Computed values

underdense amorphous InGaZnO4 of density 4.75 g/cm³, O atom (bonded to 1 In and 2 Ga; 3.40 Å from the defect) at interstitial H (charge +1; as a hydroxyl; nearest metals Ga at 2.3 Å, Ga at 2.6 Å, In at 2.7 Å, Ga at 2.9 Å and Ga at 3.1 Å) by r²SCAN (remark: not checked against measurements; a learned potential made the glass; includes a lasting rearrangement of the glass; without the cell's charged background, about 0.2 eV higher per unit of positive charge; with the core hole its sign may differ) → initial-state O 1s core-level binding energy shift relative to the O average in the defect-free film 0.37 eV, ΔEB(O 1s, initial state) with respect to the same site in the defect-free cell -0.09 eV